DFT results

| formula | symmetry | case | functional | remark | result |
|---|---|---|---|---|---|
| La$_{3}$Zr$_{3}$Pd$_{8}$ | R3, No. 146 | - | HSE06 | - | formation energy from the elements -0.84 eV atom⁻¹ |
| Hg$_{4}$Zn$_{2}$S$_{3}$Te$_{3}$ | P3m1, No. 156 | P = 4.5 GPa | PBEsol | - | mean atomic volume 25.7 Å³ per atom |
| Sb$_{8}$O$_{8}$Te$_{3}$S | P4/mmm, No. 123 | - | r²SCAN | - | electronic density of states near the Fermi level (within about 0.4 eV) 0.127 states/eV per atom |
| SbPOCl$_{8}$ | Pnma, No. 62 | P = 0.5 GPa | rVV10 | without LO-TO splitting | highest optical phonon frequency at Γ 1088 1/cm |
| GaAl$_{2}$BAs$_{4}$ | Imm2, No. 44 | - | LDA | - | theoretical E$_{g}$ 0.00 eV |
| Mn2CoAl | F-43m | -0.75% biaxial strain in the (110) plane | MACE-MPA-0 (machine-learned potential) | - | energy difference ΔE with respect to the unstrained lattice 1.202 meV per atom; average in-plane normal stress (+ tensile, − compressive) -2.253 GPa |
| MgBe$_{3}$Ge$_{4}$P$_{8}$ | C2, No. 5 | (001) in-plane biaxial strain of -1.5% | HSE12 | - | theoretical E$_{g}$ 1.85 eV |
| Cd3ZnS2Se2 | P3m1 | - | PBEsol | - | formation energy from the elements -0.58 eV atom⁻¹ |
| MgSnCl6 | P312 | - | MGGAC | - | electron effective mass 0.48 m0 |
| Cr$_{6}$FeCo$_{5}$ | Immm, No. 71 | - | PBEsol+DMFT | - | theoretical E$_{g}$ 0.00 eV |
| MnCr$_{2}$SiSe$_{6}$ | R3, No. 146 | +2% equibiaxial strain in (0001), other strain components zero | MACE-MPA-0 (machine-learned potential) | - | energy difference ΔE with respect to the unstrained lattice 7.786 meV per atom; average in-plane normal stress (+ tensile, − compressive) 2.925 GPa |
| Na$_{2}$LaYS$_{4}$ | P2/m, No. 10 | - | TPSSh | - | theoretical minimum direct energy gap 3.146 eV |